Simulation summary

formula & space group & system & method & remark & surface energy σ [J m⁻²] & observed \\
\hline
Zn$_{4}$Ge$_{5}$As$_{6}$Te (1 0 0) & F$\bar{4}$3m & - & r²SCAN & - & 0.77 & - \\
LiCa$_{2}$NiN$_{2}$ (1 1 2) & P4$_{2}$/mnm & - & r²SCAN & perhaps lowered by a distortion & 1.05 & - \\
Cs$_{4}$(CN)I$_{3}$ (1 1 4) & Cm & - & r²SCAN & - & 0.13 & - \\
TiTaB2N & P3m1 & (01-12) surface & PBEsol & - & 3.03 & - \\
Fe$_{2}$Ni (2 1 0) & Pnma & - & r²SCAN & - & 2.30 & - \\
Cs$_{8}$CrO$_{5}$(N$_{3}$)$_{3}$F (0 0 1) & P1 & NM calculation & r2SCAN+rVV10 & - & 0.18 & - \\
Mn$_{22}$SnB$_{6}$ (1 0 0) & Fm$\bar{3}$m & - & r²SCAN & - & 2.13 & - \\
Mn$_{2}$Fe$_{3}$Ge (21$\bar{3}$0) & P6$_{3}$/mmc & - & r²SCAN & - & 1.75 & - \\
Ba$_{2}$PbWO$_{6}$ (1 1 1) & Fm$\bar{3}$m & - & r²SCAN & - & 0.34 & - \\
Ca$_{2}$MnAl$_{3}$ (11$\bar{2}$0) & P6$_{3}$/mmc & - & r²SCAN & - & 1.08 & - \\
Ti$_{4}$Fe$_{3}$Cu (2 1 1) & Im$\bar{3}$m & - & r²SCAN & - & 2.31 & - \\
CuAu-ordered CuGaSe$_{2}$ (1 1 2) & - & - & r²SCAN & - & 0.42 & - \\
Mo$_{2}$MnB$_{4}$ (0 0 1) & Immm & - & r²SCAN & - & 2.42 & - \\
TaNb$_{4}$Mn$_{4}$P$_{4}$ (3 1 0) & I4/m & - & r²SCAN & - & 2.21 & - \\
SrCu2O2 & I41/amd & (100) surface & r²SCAN & - & 0.74 & - \\
FePd$_{6}$Au (3 3 1) & Fm$\bar{3}$m & - & r²SCAN & - & 1.63 & - \\
MnCoGa$_{2}$ (1 1 0) & P4/mmm & - & r²SCAN & - & 1.41 & - \\
Y$_{2}$Mn$_{3}$Al (21$\bar{3}$1) & R$\bar{3}$m & - & r²SCAN & - & 1.47 & - \\
La$_{3}$MnFe$_{2}$C$_{6}$ (1 1 1) & Amm2 & - & r²SCAN & - & 1.35 & - \\
Mn4Ir3Al & P4/mmm & (102) surface & r²SCAN & - & 2.26 & - \\
ZrO2 & P42/nmc & (102) surface & r²SCAN & - & 1.45 & ZrO2 (tetragonal, P42/nmc): mean surface energy 0.9 J/m² (nanostructure, surface enthalpy, nanocrystalline samples, area from XRD crystallite size, oxide melt solution calorimetry) \\
Hg$_{4}$Po$_{3}$Te (10$\bar{1}$0) & P3$_{1}$21 & - & r2SCAN+rVV10 & - & 0.31 & - \\
BaCoO3 & Pm-3m & (211) surface & r²SCAN & perhaps lowered by a distortion & 0.90 & - \\
NaCrTe$_{2}$ (10$\bar{1}$2) & P6$_{3}$/mmc & - & r²SCAN & - & 0.41 & - \\
BiAuSe$_{2}$ (1 1 $\bar{2}$) & C2/m & - & r2SCAN+rVV10 & perhaps lowered by a distortion & 0.34 & - \\
V2NiCuSi2 & Pmn21 & (100) surface & r²SCAN & - & 2.40 & - \\
HgSn$_{2}$As$_{2}$ (0001) & P$\bar{3}$m1 & - & r2SCAN+rVV10 & - & 0.35 & - \\
Cs$_{2}$Cd$_{3}$S$_{6}$ (1 0 0) & C2/c & - & r2SCAN+rVV10 & perhaps lowered by a distortion & 0.32 & - \\
AcAgS$_{2}$ (01$\bar{1}$8) & R$\bar{3}$m & - & r2SCAN+rVV10 & - & 0.53 & - \\
SrI$_{2}$ (2 1 1) & Pbca & - & r2SCAN+rVV10 & - & 0.27 & - \\
Hf2VRu3 & P-3m1 & (21-32) surface & r²SCAN & - & 2.55 & - \\
Sr$_{4}$Y$_{4}$Mn$_{2}$Fe$_{3}$Zr$_{3}$O$_{24}$ (2 0 $\bar{1}$) & Cc & - & r²SCAN & - & 1.26 & - \\